Simulation summary

Task: estimate the r2SCAN+SOC result for bcc antimony.
Answer: density of states within about 0.2 eV of the Fermi level 0.596 states/eV per atom and mean Fermi velocity 14.50 10⁵ m/s

Q: What does r2SCAN give for Mn7Co (R-3m)?
A: The bulk modulus is 87 GPa.

Q: What does HSE03 give for hexagonal Co₂B₃ (P6₃/mmc, #194)?
A: The density of states within about 0.2 eV of the Fermi level is 0.374 states/eV per atom, the elastic constant C11 is 293.8 GPa, the elastic constant C12 is 293.4 GPa, the elastic constant C13 is 215.8 GPa, the elastic constant C33 is 643.6 GPa and the elastic constant C44 is 207.1 GPa.

Q: What does HSE06+D3(BJ) give for monoclinic C₅F₂BrI₂N (P2₁/c, #14) (remark: without LO-TO splitting)?
A: The highest zone-center phonon is 1616 cm⁻¹.

Q: What does r2SCAN give for SrSc2HfO6 (R-3)?
A: The volume is 14 Å³ per atom.

Q: What does PBEsol+SOC give for tetragonal Fe₂InSi (P4/mmm, #123) (spin-restricted) (remark: doubtful: the average over energy may be far from the value at the Fermi level itself, and can even change the other way)?
A: The density of states within about 0.4 eV of the Fermi level is 1.190 states/eV per atom.

Task: estimate the PBEsol result for tetragonal CsRbWO₄ (I4̄, #82).
Answer: lowest optical phonon at the zone centre (negative if imaginary) 37.36 cm⁻¹, mean electronic relative permittivity 2.161, long-wavelength refractive index (mean over directions) 1.470 and birefringence (extraordinary less ordinary index) 0.003

Q: What does HSE06 give for monoclinic La₃Cu₂Zn₄ (C2/m, #12) (shear strain of +2.4% between the [100] and [010] directions)?
A: The density of states within about 0.2 eV of the Fermi level is 0.669 states/eV per atom, the energy relative to the unstrained cell is 0.662 meV/atom and the shear stress is 0.426 GPa.